Formula & Functional & Remark & Result \\
\hline
Ca3BiN(100)/monoclinic BiVO4(010) & r2SCAN+rVV10 & - & work of separation per unit area 1.54 J/m^2; shortest nearest-neighbour distance across the interface 2.12 Å; interface dipole potential -2.39 eV \\
Ir3Ge7(110)/InAs(110) & r2SCAN+rVV10 & - & shortest nearest-neighbour distance across the interface 2.42 Å; interface dipole potential 0.255 eV \\
Ir4Si5(10-1)/YOF(0001) & r2SCAN+rVV10 & - & shortest nearest-neighbour distance across the interface 1.84 Å; interface dipole potential 0.941 eV \\
Fddd TiSi2(010) on P-3m1 Ba5Nb4O15(0001) & r2SCAN+rVV10 with HSE06 band edges & this method failed a lab check: a barrier's change between two metals on one substrate & n-type Schottky barrier 0.467 eV; p-type Schottky barrier 3.63 eV \\